Cr at the bcc Mo Σ5 (310)[001] symmetric tilt GB (most stable solute configuration, Γ = 1/0.78 atoms/nm²) was studied in r2SCAN, where its shortest Cr-Mo distance from the solute equals 2.48 Å, its Bader charge of the Cr solute equals 0.26 e, its Hirshfeld magnetic moment of the Cr solute equals 1.57 μB and its Voronoi volume of the Cr solute equals 15.8 Å³.
The etch step (*O)2SiF2 + HF(g) + HF(g) → (*O)SiF3 + *OH + HF(g) (HF breaking the Si-O back bond, with a second HF as the proton's relay; once the site has reacted with 1 HF) on amorphous SiO2 surface with 4.1 fluorine atoms per square nanometer (site: Si, initial bonds: F 1.56 Å, F 1.57 Å, O 1.60 Å, O 1.60 Å, bond broken: 1.60 Å, cell area: 1.45 nm²) was studied in r2SCAN+rVV10 (remark: one patch of a glass that a learned potential made; one site of one small amorphous model; the surface is metastable, as it has a lower form), where its lower bound on the transition state's imaginary frequency equals 589 cm-1.
Within optB88-vdW//rev-vdW-DF2, the surface reaction CH3CH(CH2)CH3* → CH3C(CH2)CH3* + H* over θ-CuAl2(101) (Al/Cu termination) (remark: not checked against measurements) is found to have a reaction energy (each species adsorbed separately) of 0.56 eV.
gaseous SnH3(NHMe) (name: trihydrido(methylamido)tin) was studied in binary-encounter-Bethe (BEB) theory on G0W0 levels//ωB97X-D3(BJ) (remark: this method missed its lab check), where its peak total electron-impact ionization cross section equals 11.1 Å².
An H atom (neighbours Ga at 1.62 Å (which has 3 O), In at 1.98 Å (5 O); nearest O at 2.77 and 2.77 Å) at an O vacancy holding one H (charge +1; as H on metal; the missing O was bonded to 1 In and 2 Ga; nearest metals Ga at 1.8 Å, In at 1.9 Å, Ga at 2.8 Å, Ga at 3.3 Å and Ga at 3.4 Å) in amorphous phase of In-Ga-Zn-O with 2:3:1 cation stoichiometry was studied in LAK on r2SCAN geometries (remark: such values missed their lab check, which had only other elements; a learned potential made the glass), where its quadrupole coupling C_Q of ²H equals 0.081 MHz and its field-gradient asymmetry η equals 0.21.
Within optB88-vdW//rev-vdW-DF2, ZrBr3* → ZrBr2* + Br* over the clean Al-terminated D023-ZrAl3(110) surface (remark: this method puts whole depositions too far uphill) is found to have a reaction energy (each species adsorbed separately) of -0.25 eV.
Within RPBE at r2SCAN's lattice, a nearest-neighbor Ca_Y–N_O pair in bixbyite Y2O3 (charge +2, C1 symmetry, local vibrational mode: the only one, mainly a stretch of O-N) (remark: its lab check passed, but had no case like this) is found to have a harmonic wavenumber of 1352 cm-1.
Within harmonic transition-state theory on RPBE//rev-vdW-DF2, the reaction Sc(Me-amd)Cp2* → ScCp2* + Me-amd* on Al/Sc-terminated Al3Sc(111) precovered with 6.9 CH3 per nm² (2.03 nm² cell, Me-amd: N,N'-dimethylacetamidinate) (remark: the layer rearranges into a higher form than its reference, and a lower one may exist; DFT didn't follow the whole path; may be too fast, as any rise to the separated fragments isn't counted) is found to have a log10 of the reaction probability per collision from the gas (300 °C, if the layer doesn't block it) of -50.1.